Calculated properties

crystal & space group & system & theory & remark & result \\
\hline
amorphous indium gallium zinc oxide with an atomic ratio of In:Ga:Zn = 2:1:1 & - & In atom (bonded to 6 O; 3.79 Å from the defect) at an O vacancy with one H 2.6 Å away (charge -1; as H on metal; the missing O was bonded to 1 In, 1 Ga and 2 Zn; the metals nearest to the vacant site are Ga at 1.6 Å, In at 1.7 Å, Zn at 2.2 Å, Zn at 2.3 Å and Zn at 3.6 Å) & LAK on r2SCAN geometries & such values missed their lab check, which had only other elements; a learned potential made the glass; metals trap two of the electrons, and in HSE06 such forms are almost never as stable as charge +1 & C_Q (e²qQ/h) of ¹¹⁵In -160 MHz \\
amorphous In-Ga oxide (In:Ga = 1:1) & - & O atom (neighbours Ga at 1.96 Å (which has 5 O), In at 2.15 Å (5 O), In at 2.21 Å (4 O), In at 2.31 Å (6 O); 2.65 Å from the defect) at an O vacancy holding one H (charge +1; as H on metal; the missing O was bonded to 2 In and 1 Ga; nearest metals Ga at 1.7 Å, In at 2.2 Å, In at 2.3 Å, In at 3.6 Å and In at 3.7 Å) & DFT-r2SCAN & such values missed their lab check; a learned potential made the glass & ¹⁷O NMR quadrupolar coupling parameter C_Q -2.63 MHz; electric-field-gradient (EFG) asymmetry η 0.80 \\
amorphous Ga2O3 & - & O atom (bonded to 3 Ga at 1.82 to 1.93 Å), defect-free, quenched sample 6 & DFT-r2SCAN & such values missed their lab check; a learned potential made the glass & ¹⁷O NMR quadrupolar coupling parameter C_Q 6.11 MHz; electric-field-gradient (EFG) asymmetry η 0.22 \\
a free-standing (101) film of 6 cation layers cut from tetragonal (P42/nmc) ZrO2 & - & indexed on a 3.6 × 3.6 × 5.2 Å cell, bare, doped with 1 Hf for Zr per 45 Å² cell, dopants in the middle layers & r2SCAN+rVV10 & not checked against measurements & mean Δ bond vector, doped vs undoped, cation layer 1 from the surface, symmetrized over both faces 0.03 Å; mean Δ bond vector, doped vs undoped, cation layer 2 from the surface, symmetrized over both faces 0.01 Å; mean Δ bond vector, doped vs undoped, cation layer 3 from the surface, symmetrized over both faces 0.01 Å \\
(10$\bar{1}$0) surface of AlN with one NH$_2$ group on each outermost aluminum atom and one hydrogen atom on each outermost nitrogen atom & - & reaction N-AlCl2* + NH3 + NH3 → N-AlCl(NH2)* + NH3·HCl (co-reactant's ligand exchange; following N-H* + AlCl3 → N-AlCl2* + HCl; the grafted Al is bonded to one N and two NH2 of the surface), 0.93 nm² surface cell & transition-state theory on r2SCAN+rVV10 & this method missed its lab check on barriers; the products lie above the transition state & log10 of the rate constant (s⁻¹) for reaction from the adsorbed state at 100 °C 1.1; log10 of the rate constant (s⁻¹) for reaction from the adsorbed state at 200 °C 3.7; log10 of the rate constant (s⁻¹) for reaction from the adsorbed state at 300 °C 5.4; log10 of the rate constant (s⁻¹) for reaction from the adsorbed state at 400 °C 6.5 \\
cubic yttrium oxide & - & yttrium-site tin, charge -2, spin 1/2, on the Y site with 6 O at a mean 2.28 Å, about C3 symmetry, nucleus: O with 3 Y at 2.16 to 2.26 Å, 2.84 Å from the atom with the most spin, mean of 3 alike & r2SCAN on HSE06 geometries & this charge is never the stable one; in a test radical the isotropic part was over 25% off the all-electron value & ¹⁷O hyperfine coupling (A$_{xx}$ + A$_{yy}$ + A$_{zz}$)/3 -27.8 MHz; anisotropic part b of the ¹⁷O hyperfine interaction (A∥ = a$_{iso}$ + 2b) -4.38 MHz \\
N(CH$_3$)$_2$ on the Al-terminated (100) surface of NiAl & - & - & r2SCAN+rVV10//rev-vdW-DF2 & the same calculation in rev-vdW-DF2 missed its lab check & formation energy referenced to gas-phase CH$_4$, NH$_3$ and H$_2$ 0.53 eV \\
H abstraction, Mo((CH$_3$)$_3$CN)2(N(CH$_3$)$_2$)2(ads) → Mo((CH$_3$)$_3$CN)2(CH$_3$NCH$_2$)(N(CH$_3$)$_2$)(ads) + H(ads), on Mo(321) with 7.8 O atoms/nm² preadsorbed & - & 1.67 nm² surface supercell & r2SCAN+rVV10//rev-vdW-DF2 & the same calculation in rev-vdW-DF2 missed its lab check on clean surfaces' barriers; the layer rearranges into a higher form than its reference, and a lower one may exist; the clean surface's value is doubtful & TS energy shift, covered minus clean surface, gas-referenced 2.43 eV \\
H/Si$_{0.5}$Ge$_{0.5}$(100)-(2×1) at a coverage of one H on each dimer atom & - & etch step (*GeH)(*Si)2SiH + H2O2(g) → (*Si)2SiH(OH) + *GeH(OH) (H2O2 breaking the Si-Ge dimer bond), Si site with initial bond lengths Si–H 1.49 Å, Si–Si 2.35 and 2.36 Å, Si–Ge 2.46 Å, cleavage of the 2.46 Å bond, 1.22 nm² surface cell & HSE06-D3(BJ)//r2SCAN+rVV10 & not checked against measurements; one random arrangement of the alloy & energy change on adsorption of the intact reactant (negative if bound) -0.23 eV; product energy relative to the separated reactants -4.55 eV \\
bare monoclinic HfO2(-111) & - & C atom (in C2H6N; bonded to 3 H and N; one of 2 alike) of the adsorbed product of the step Zr(NMe2)4 → Zr(NMe2)3* + NMe2*, coverage 0.76 per nm² & r2SCAN ΔSCF on r2SCAN+rVV10 geometries & its lab check passed, but had no case like this; the product may have lower forms & C 1s core ionization energy (relative to the vacuum level of the surface with no adsorbate, calibrated using one experimental peak) 289.89 eV \\
reaction 1/2 [ScBr3]2(g) + 5/2 SiH3CH3(g) → ScSi(s) + 3/2 SiBr2(g) + 5/2 H2(g) + 5/2 CH4(g) & - & - & CCSD(T) with measured sublimation enthalpies and rev-vdW-DF2's formation energy of the solid & - & ΔH_298K for the reaction 2.94 eV \\
amorphous In-Zn oxide (In:Zn = 2:1) & - & In atom (bonded to 5 O; 3.00 Å from the defect) at interstitial H (charge -1; as a hydroxyl; nearest metals Zn at 2.4 Å, In at 2.8 Å, In at 2.9 Å, In at 3.0 Å and In at 3.1 Å) & LAK on r2SCAN geometries & such values missed their lab check, which had only other elements; a learned potential made the glass; metals trap two of the electrons, and in HSE06 such forms are almost never as stable as charge +1 & C_Q (e²qQ/h) of ¹¹⁵In 377 MHz \\
α-alumina & - & interstitial hydrogen atom neighboring aluminum-site yttrium, charge -1, atom: Al with 1 H at 1.59 Å and 6 O at 1.91 to 2.10 Å, 1.6 Å from the defect & r2SCAN ΔSCF & such values missed their lab check, which had only other elements & Al 2p core-level shift relative to the perfect crystal -0.54 eV; initial-state contribution to the Al 2p core-level shift relative to the perfect crystal -0.33 eV; final-state relaxation contribution to the Al 2p BE shift from the perfect-lattice value -0.21 eV \\
amorphous In-Ga-Zn oxide (In:Ga:Zn = 1:4:1) & - & O atom (bonded to 2 In and 1 Ga at 1.81 to 2.22 Å), defect-free, quenched sample 3 & HSE06 on r2SCAN geometries & such values missed their lab check; a learned potential made the glass & ¹⁷O NMR quadrupolar coupling parameter C_Q 4.59 MHz \\
reduced-density amorphous InGaZnO$_4$ (ρ = 5.24 g cm⁻³) & - & O atom (bonded to 1 In and 3 Zn; to 2 In and 2 Zn without the defect; 3.70 Å from the defect) at interstitial H (charge +1; as a hydroxyl; nearest metals Ga at 2.4 Å, Ga at 2.6 Å, In at 2.8 Å, In at 3.1 Å and Zn at 3.3 Å) & HSE06 on r2SCAN geometries & such values missed their lab check; a learned potential made the glass; includes a lasting rearrangement of the glass & ¹⁷O NMR quadrupolar coupling parameter C_Q -3.03 MHz \\
Ta2N & P-3m1 & free-standing 0.7 nm thick (01-11) film, 9 atomic layers, both faces Ta-terminated and cut 0.18 Å above the next N layer & PBEsol on rescaled r2SCAN geometries & - & g(E$_F$), electronic density of states per atom at the Fermi level 0.472 states/(eV atom) \\
Ir & Fm-3m & randomly placed Mo atoms on Ir sites, 5.8 per 100 lattice sites & r2SCAN on PBEsol geometries & - & g(E$_F$), electronic density of states per atom at the Fermi level 0.82 states/(eV atom) \\
monoclinic zirconia & - & oxygen-site selenium, charge +3, spin 1/2, on the O site with 3 Zr at a mean 2.09 Å, about C1 symmetry, nucleus: Se with 2 O at 1.90 to 2.04 Å and 4 Zr at 2.58 to 3.03 Å, part of the defect and with the most spin & r2SCAN on HSE06 geometries & this charge is never the stable one & integrated spin magnetization in the atom's Voronoi volume 0.458 electrons \\
6-atom In nanocluster on β-Si$_3$N$_4$(10$\bar{1}$0) whose surface holds 4.5 NH$_2$ and 4.5 NH per nm² & - & unreacted on the surface & HSE06+D3(BJ)//r2SCAN+rVV10 & the same calculation in r2SCAN+rVV10 missed its lab check; the flat form may be barely stable, or a saddle; the flat form isn't level & relative energy of the upright or heaped isomer with respect to the flat-lying isomer -0.67 eV \\
cubic AlAs (aluminum arsenide) & F$\bar{4}$3m, No. 216 & under uniaxial tension along [221], all other stress components relaxed & DFT-r2SCAN & - & separation of the aluminum–arsenic neighbours most extended by the load at 0% applied tensile strain 2.457 Å; separation of the aluminum–arsenic neighbours most extended by the load at 1% applied tensile strain 2.469 Å; separation of the aluminum–arsenic neighbours most extended by the load at 2.5% applied tensile strain 2.488 Å; separation of the aluminum–arsenic neighbours most extended by the load at 5% applied tensile strain 2.522 Å; separation of the aluminum–arsenic neighbours most extended by the load at 7.5% applied tensile strain 2.560 Å; separation of the aluminum–arsenic neighbours most extended by the load at 10% applied tensile strain 2.602 Å \\
CoCp(CO)2 adsorbed on bare Cu(100) & - & coverage 0.99 per nm², intact & vdW-DF2 & partly dissociated, with a bond stretched by over 18% & shortest adsorbate–surface Co–Cu distance 2.51 Å \\
nitrogen dangling bond with two Ga neighbours and one Al neighbour plus an added F atom, near the interface of SiO$_2$ grown on the polar faces of Al$_{0.25}$Ga$_{0.75}$N & - & 1.1 Å inside Al$_{0.25}$Ga$_{0.75}$N from interface 2, SiO$_2$/Al$_{0.25}$Ga$_{0.75}$N on the (000$\bar{1}$) N face & DFT-r2SCAN & one site in one model; the site was built around H, so may be tight; a lower structure may be missing; not checked against measurements & F binding energy at fixed charge state q = 0 (free-atom reference, positive = bound) 2.25 eV; F binding energy E$_b$ (free-atom reference, E$_F$ at the Al$_{0.25}$Ga$_{0.75}$N VBM, positive = bound) 2.25 eV \\
orthorhombic Mo$_2$C (dimolybdenum carbide) & Pbcn, No. 60 & interstitial fluorine atom, most stable configuration, F chemical potential from HF (reactant) and H$_2$ (product) & PBEsol on rescaled r2SCAN geometries & not checked against measurements & solution energy E$_{sol}$ excluding zero-point energy 3.63 eV; solution energy including r2SCAN zero-point energy 3.58 eV \\
reaction Rh(EtCp)(chd)* + H* → Rh(chd)* + EtCpH* on Rh(211) & - & EtCpH: 1-ethylcyclopentadiene, chd: 1,3-cyclohexadiene & r2SCAN+rVV10//rev-vdW-DF2 & the same calculation in rev-vdW-DF2 missed its lab check; an adsorbate's ring lies on the surface, and has nearly left its metal; the path may rise further; only an estimate, as no saddle converged; the slab's lower magnetic state isn't used & activation energy E$_a$ (reference: reactants adsorbed separately) 3.00 eV \\